DFT results

Indium impurity atoms dissolved in TaN in P-62m, hexagonal (rich limits set by the pure elements or spontaneous vacancies, ignoring other compounds) was studied in PBEsol on r²SCAN geometries (remark: the same calculation in r2SCAN missed its lab check; may not be converged with the cell's size; this route is in doubt), where its equilibrium activation energy Q for diffusion via Ta vacancies in the Ta-rich limit, measured from its lowest-energy site equals 7.83 eV and its activation energy for Ta-vacancy-mediated diffusion at equilibrium under N-rich conditions, referenced to the most stable site equals 5.14 eV.